DFT results

crystal & space group & case & theory & result \\
\hline
Co4PdNi & #187 & - & PET-OMat-S (machine-learned potential) & lowest optical phonon frequency at Γ (imaginary shown as negative) 71.05 cm^-1 \\
half-Heusler TiNiGe (110) & #216 & 11.9 Å thick film & r2SCAN meta-GGA & valence band maximum below the vacuum level 4.28 eV \\
LaYRuCu (110) & #216 & 4.9 Å thick film & HSEsol+SOC & theoretical VBM–CBM gap 0.00 eV \\
D022 TaPd3 & #139 & substitutional Ir on the Ta site (IrTa), on 1 of 9 sublattice sites & r2SCAN meta-GGA & density of states within about 0.4 eV of the Fermi energy 0.434 states/eV per atom \\